Computed values

Sr on free-standing 1L h-BN with an H-passivated single-ring hexavacancy, one H on each of its 6 edge atoms by HSE06+rVV10 on r2SCAN+rVV10 geometries (remark: not checked against measurements) -> barrier to pass through the sheet from where it lands 1.82 eV
single Ta atom on freestanding pristine monolayer GaS by HSE06+rVV10 on r2SCAN+rVV10 geometries (remark: not checked against measurements; a trap on the path costs more to leave) -> barrier to pass through the sheet from where it lands 0.13 eV